[r²SCAN+U] Sr4MnTi3O12 [Im-3m]: electrons per atom (filled shells, Mn 3d) = 4.8, band centre from the valence band top (filled shells, Mn 3d) = -4.10 eV, electrons per atom (filled shells, Ti 3d) = 1.9, band centre from the valence band top (filled shells, Ti 3d) = -3.45 eV, electrons per atom (filled shells, O 2p) = 5.1, band centre from the valence band top (filled shells, O 2p) = -2.35 eV